Q: What does PBEsol give for the (110) Pt5Cu surface in #12 (10.7 Å thick film)?
A: The work function is 5.31 eV.

Task: estimate the r2SCAN result for the (110) surface of Sr2Au2Bi in Cmmm (13.5 Å film) (remark: doubtful).
Answer: work function 2.60 eV

Q: What does r2SCAN+rVV10 give for the (10-10) surface of CsMo3S3 in P63/m (8.0 Å film)?
A: The work function is 2.74 eV.

Q: What does PBEsol give for the (11-20) CoCu3 surface in #187 (3.7 Å thick film)?
A: The work function is 4.60 eV.

Q: What does HSE06 give for the (110) surface of BaSr3Zn2 in C2/m (4.3 Å film)?
A: The work function is 2.34 eV.

Q: What does r2SCAN give for the (010) surface of Zr2O in Pnnm (8.5 Å film)?
A: The work function is 3.80 eV.

Task: estimate the rMGGAC result for the (110) L10 CoNi surface (5.1 Å thick film) (remark: doubtful: the run may have ended in a false, metastable or unconverged electronic or spin state).
Answer: work function 4.72 eV

Q: What does MVS give for the (001) CaNi4Ge6 surface in #121 (13.1 Å thick film)?
A: The work function is 4.55 eV.

Task: estimate the r2SCAN+SOC result for the (001) surface of PtBiS in P213 (12.6 Å film).
Answer: work function 4.61 eV

Q: What does PBEsol give for the (100) surface of CsCo2P2 in I4/mmm (3.6 Å film)?
A: The work function is 4.12 eV.

Task: estimate the PBEsol result for the (110) Y3Sc7 surface in #12 (9.0 Å thick film).
Answer: work function 3.07 eV

Task: estimate the HSE12 result for the (001) LaRhSn2 surface in #63 (4.6 Å thick film).
Answer: work function 4.05 eV